DFT results

formula, space group, case, theory, result
N24NaSi12TiW5, "Pmm2, orthorhombic", -, r²SCAN+rVV10, atomic volume 11 Å³ per atom
CdF6Mg2, "P4_2/mnm, tetragonal", -, DFT-PBEsol, atomic volume 12 Å³ per atom
CrVO4-type InO4V, -, -, GW (G₀W₀@r²SCAN), calculated E_g 5.4 eV
Co3Ga5Ni4, "P-3m1, trigonal", -, DFT-r2SCAN, maximum local magnetic moment 2.10 Bohr magnetons; net magnetization 0.43 T; abs(P(E_F)) 23 %; energy of the lowest non-ferromagnetic order relative to the ferromagnetic state 6 meV per magnetic atom
η′-Cu6Sn5, -, (110)-oriented surface, RPBE, electron work function 4.1 eV
Be7H4Te5, "P1, triclinic", -, r²SCANh, calculated E_g 3.2 eV
Al3Cu2NiRhZn, "R3m, rhombohedral", -, DFT-r2SCAN, volumetric mass density 7.15 g cm⁻³; cohesive energy per atom 4.30 eV/atom; DOS at the Fermi level 0.281 per eV per atom
pyrochlore Ge2Lu2O7, -, -, DFT-HSE06, "calculated smallest direct band-gap energy E_g,dir 5.50 eV; calculated fundamental gap including spin–orbit effects 5.29 eV; volumetric mass density 8.53 g cm⁻³; decomposition energy (negative if stable) 6 meV atom⁻¹"